Within HSE06 on r2SCAN geometries, InAs:Sn (F-43m, N_Sn = 6.6×10²⁰ cm⁻³, 3.7% of In sites) (periodic dopant array, charge state q = 0, cell fixed to the undoped r2SCAN+rVV10 lattice, no SOC) (remark: not checked against measurements) is found to have a number of conduction-band electrons per donor of 1 and a theoretical Eg (undoped host) of 0.394 eV.

Within r2SCAN, silicon substituted for nickel at the coincidence-site-lattice (CSL) interface of NiAl(110) and Ru(0001) (areal solute density 1/0.93 nm⁻², commensurate 8:15 surface cells, θ = 30°, ε(Ru) = -0.2%, -2.2%) (remark: not checked against measurements; an idealized interface, with no sites tried inside the Ru) is found to have an E_seg,min (from a substitutional site in bulk NiAl, negative if bound) of -1.97 eV.

Within B2GP-PLYP-D3(BJ)//ωB97X-D3(BJ), the dissociation of gaseous BCl2(NH3) into BCl2 and NH3 (remark: not checked against measurements) is found to have a BDE(0 K) of 1.05 eV.

Within r2SCAN+rVV10, the etch step Cl2(g) → 2 Cl (each on 3 Ta) (Cl2 breaking its Cl-Cl bond) on bare θ-TaN(0001), ending in Ta (0.89 nm² cell) (remark: not checked against measurements; no saddle was found; the surface is metastable, as it has a lower form) is found to have an ETS − EIS of 0.00 eV.